DFT results

CuAu(101)/SnO2-terminated cubic perovskite-type BaSnO$_{3}$(001) by r²SCAN+rVV10 with HSE06 band edges → barrier height Φ$_{Bn}$ 0.31 eV